Simulation summary

crystal & symmetry & functional & remark & ω$_{max}$(Γ) [cm⁻¹] \\
\hline
Ru$_3$CuAl$_2$ intermetallic & P$\bar{3}$m1, trigonal & SevenNet-0 (machine-learned potential) & without LO-TO splitting & 291 \\
Ag$_8$Al$_3$ intermetallic & C2/m, monoclinic & GGA-PBEsol & without LO-TO splitting & 239 \\
PtPd$_2$Cu intermetallic & Cmcm, orthorhombic & GGA-PBEsol & without LO-TO splitting & 229 \\
iron cobalt germanide Fe$_5$Co$_4$Ge & C2/m, monoclinic & PET-OMat-S (machine-learned potential) & without LO-TO splitting & 295 \\
C$_3$NbSi$_2$ & Imm2, orthorhombic & GGA-PBEsol & without LO-TO splitting & 772 \\
HgSnBi$_2$ intermetallic & R$\bar{3}$m, rhombohedral & rev-vdW-DF2 & without LO-TO splitting & 94 \\
Mg$_2$ScPd intermetallic & F$\bar{4}$3m, cubic & GGA-PBEsol & without LO-TO splitting & 293 \\
NbPd$_7$ intermetallic & I4/mmm, tetragonal & PET-MAD-S 1.6 (machine-learned potential) & without LO-TO splitting & 214 \\
Ti2CuAl4 & R3m & GGA-PBEsol & without LO-TO splitting & 334 \\
nickel sulfide Ni$_4$S & P$\bar{4}$2$_1$c, tetragonal & PET-OMat-S (machine-learned potential) & without LO-TO splitting & 365 \\
TiV2 & P63/mmc & MEAM (force field) & without LO-TO splitting & 332 \\
Mn$_2$Fe$_2$Co intermetallic & Fmmm, orthorhombic & GGA-PBEsol & without LO-TO splitting & 316 \\
AsGaIn$_2$P$_2$ & Cm, monoclinic & PET-OMAD-S+D3(BJ) (machine-learned potential) & without LO-TO splitting & 360 \\
ordered CaMg$_{1.5}$Zn$_{0.5}$ & P6$_3$/mmc, hexagonal & MACE-MPA-0 (machine-learned potential) & without LO-TO splitting & 261 \\
Na$_6$OTe$_2$ & P$\bar{3}$m1, trigonal & MACE-MPA-0 (machine-learned potential) & without LO-TO splitting & 361 \\
Hf4RuZn3 & P4/mmm & PET-OMAD-S (machine-learned potential) & without LO-TO splitting & 178 \\